* Mo3Zr2C5 [No. 63], (112) face: r2SCAN meta-GGA surface energy 2.54 J/m²
* Cs4GeTe4 [No. 218]: r2SCAN+rVV10 V/N 48.3 Å3/atom
* AlIn3F6 [No. 71], (101) face: r2SCAN meta-GGA (remark: perhaps lowered by a distortion) surface energy 0.07 J/m²
* W7HfCa23PoO48 [No. 2]: r2SCANh calculated VBM–CBM gap 2.11 eV
* germanium(II) fluoride [No. 62]: r2SCAN+D4 ΔEf -2.19 eV atom⁻¹; vs observed: GeF2 (P212121): formation enthalpy -157.3 kcal/mol (single crystal, 298 K, fluorine bomb calorimetry)
* chromium(III) molybdate [No. 15]: r2SCAN+U calculated VBM–CBM gap 2.92 eV
* In5N4 [R-3m]: r2SCAN+rVV10 V/N 17.1 Å3/atom
* Be2AsBr [I-42d]: r2SCAN+rVV10 bulk modulus B0 53 GPa
* MnNiCaO4 [No. 26]: r2SCAN+U calculated density 5.11 g cm⁻³, signed distance to the hull of all other phases (positive above) 22 meV atom⁻¹
* LaAlSi2 [P-3m1], (0001) surface: r2SCAN meta-GGA work function φ 4.31 eV
* Ir7Os2B [No. 187]: r2SCAN meta-GGA V/N 13.4 Å3/atom
* Al6InCu7O14 [No. 148]: the study of doping limits (r2SCAN, against HSE06's band edges) VBM-referenced Fermi energy at the hole-doping limit -0.51 eV, n-type doping limit below the conduction band minimum 2.37 eV
* Ba4AsSe3 [I4/mmm]: r2SCAN+rVV10 (remark: the magnetic order is undecided) magnetic moment 0.00 μB/atom
* NaBC [No. 187]: HSE06 hybrid DFT calculated smallest direct band-gap energy Eg,dir 1.06 eV
* Ag11Li2Te2 [No. 147]: r2SCAN meta-GGA ΔEf -0.15 eV atom⁻¹
* Cs3AuI2 [Amm2], (100) surface: band alignment in G0W0 (on r2SCAN's bands) (remark: about 3.0 eV more on a face of like energy; a learned potential puts a cut that couldn't be used 0.07 J/m² lower) G₀W₀ limiting barrier height for carriers from silicon -1.50 eV